A randomly mixed alloy of Hf(Si1−xGex)2 (x = 0.25) (Cmcm) was studied in r2SCAN, where its formation energy equals -0.5 eV/atom.

Within r2SCAN, a random alloy of Lu0.625Bi0.375VO4 (I41/amd) is found to have a formation energy of -2.8 eV/atom.

Within r2SCAN+rVV10, RhSeBr (C2/m) is found to have a formation energy of -0.6 eV/atom.

A random alloy of Sc0.75V0.25Ni2Sn (Fm-3m) was studied in r2SCAN, where its formation energy equals -0.4 eV/atom.